Simulation summary

At the LDA level, Ni2FeMn in Imm2 (+1.5% biaxial strain in the (001) plane) shows a net magnetic moment μ of 0.00 μB per atom. According to PET-OMat-S (machine-learned potential), NiCoFe2 in P2/m (-1% uniaxial strain along [010]) has a total energy per atom referenced to zero strain of 0.412 meV per atom and a stress along the uniaxial loading direction (positive for tension) of -1.149 GPa.